DFT results

low-density non-crystalline InGaZnO4 (mass density 5.24 g/cm³), O atom (bonded to 2 In and 1 Zn; 3.77 Å from the defect) at interstitial H (charge -1; as H on metal; nearest metals In at 1.8 Å, In at 2.8 Å, Ga at 3.0 Å, Zn at 3.2 Å and In at 3.3 Å) / DFT (r2SCAN) (remark: such values missed their lab check; a learned potential made the glass; usually not the lowest form at this charge; includes a lasting rearrangement of the glass) / ¹⁷O QCC (C_Q) -4.27 MHz / electric-field-gradient (EFG) asymmetry η 0.71